initially bare NbN(100), after replacing 1.3 N per nm² by O, 0.78 nm² cell | r2SCAN+rVV10 (remark: a rebuilt layer, which a real surface needn't reach; from a provisional projection) | ICOHP(O-Nb), mean for added O bonded to 1 Nb: -12.02 eV | mean O-Nb bond order (ICOBI) for added O bonded to 1 Nb: 2.00